Simulation summary

pristine NiAl (110) facet, C atom (bonded to 2 O and C, and to Ni of the surface) of intact adsorbed CF3COOH, adsorbate coverage of 1.08 per nm²; RPBE ΔSCF on r²SCAN+rVV10 geometries (remark: its lab check passed, but had no case like this); E_B(C 1s) (E_F = 0, calibrated to one experimental line): 286.61 eV
4H-SiC (P63mc, no. 186), vanadium on the silicon site, k configuration on the Si sublattice, M(q = +1) = 0 μ_B, M(q = 0) = 1 μ_B; HSE06 (remark: such values missed their lab check); ΔE_rel at q = +1, initial geometry q = 0: 0.36 eV; S (q = +1, from the q = 0 geometry): 4.1; effective phonon energy at charge +1, +1/0 configuration coordinate: 80 meV; ΔE_rel at q = 0, initial geometry q = +1: 0.36 eV; S (q = 0, from the q = +1 geometry): 4.2; effective phonon energy at charge 0, +1/0 configuration coordinate: 79 meV
W(CO)6 on Si(100)-(2×1) bearing a NH2–H pair on every dimer in the same-side (non-alternating) arrangement along the row, non-dissociative adsorption, θ = 0.85 nm⁻²; r²SCAN+rVV10; Q_Bader(adsorbate), net: -0.07 e; adsorption-induced vacuum level shift: 0.04 eV
dissociation of adsorbed NHN into adsorbed N2 and H on Mo(321); RPBE//rev-vdW-DF2 (remark: not checked against measurements); ΔE_rxn (species adsorbed separately): -0.96 eV
defective TiO2 (structure type α-PbO2) with 1 O missing and 2 Ti substituted by Ga in 8 f.u., minimum-energy configuration among those examined, at zero applied stress; LDA (remark: the same calculation in r2SCAN+rVV10 missed its lab check; these methods wrongly put other TiO2 phases below rutile; the α-PbO2-type cell's phonons weren't tested); ΔE vs. rutile: -1.3 meV per formula unit
amorphous 3:2:1 indium-gallium-zinc oxide, O atom (bonded to 3 In and 1 Ga; 2.72 Å from the defect) at an O vacancy (charge 0; the missing O was bonded to 2 In and 2 Ga; nearest metals In at 1.9 Å, Ga at 2.2 Å, In at 2.3 Å, Ga at 2.4 Å and In at 2.9 Å); LAK on r²SCAN geometries (remark: such values missed their lab check; a learned potential made the glass); ¹⁷O C_Q: 1.57 MHz
the reaction HCOOH* + Cl* → HCOO* + HCl* on Ir(111); harmonic transition-state theory on r²SCAN+rVV10//rev-vdW-DF2 (remark: the same calculation in rev-vdW-DF2 missed its lab check on barriers; a lower minimum than the products' lies just after the saddle); lg(k_rev/s⁻¹) at 300 °C, site-normalised, unit coverages: 13.1
Bi⁺ + O + 2e⁻ channel of gas-phase BiO electron ionization; PBE0-D3(BJ)//ωB97X-D3(BJ) (remark: not checked against measurements; an atom's spin-orbit lowering may be too small); thermodynamic threshold energy at 0 K: 10.82 eV
interstitially incorporated Y in amorphous InGaZnO4, charge state q = +3, electron chemical potential at midgap, average over the cells' most stable sites; DD-PBE0 on r²SCAN geometries (remark: not checked against measurements; a learned potential made the glass); dissolution energy with respect to a free Y atom: -13.03 eV
single Cu adatom on the Cu_0.75W_0.25 surface alloy on Cu(100) (alloyed in the top layer only); r²SCAN+rVV10 (remark: not checked against measurements; the added element's arrangement is assumed); hopping diffusion barrier E_hop along the lowest-barrier direction: 0.527 eV; E_a for exchange with a surface atom: 0.546 eV
isolated titanium atom on a free-standing hexagonal BN monolayer with a quadruple vacancy, formed by removing one B atom and the three atoms bonded to it; HSE06+rVV10 on r²SCAN+rVV10 geometries (remark: the same calculation in r2SCAN+rVV10 missed its lab check; the top is a crossing of two electronic states); ΔE_TS for atom permeation, referenced to the gas-phase atom: -2.38 eV; saddle-point energy for permeation through the sheet, relative to an adatom on the pristine sheet: -1.69 eV
amorphous HfO2 with 6.7 OH per nm², surface Hf atom (bonded to 6 O, and to I of the adsorbate; 3.3 Å below the adsorbate-free surface's top heavy atom) beside intact adsorbed EtI, coverage 0.84 per nm²; r²SCAN ΔSCF on r²SCAN+rVV10 geometries (remark: its lab check passed, but had no case like this; one small patch, and a learned potential made the glass; less sure for a transition metal in a compound); Hf 4f7/2 CLS relative to the substrate component: 0.23 eV; ΔBE_initial(Hf 4f7/2) vs. substrate peak: 0.18 eV; relaxation contribution to the Hf 4f7/2 chemical shift with respect to the substrate peak: 0.05 eV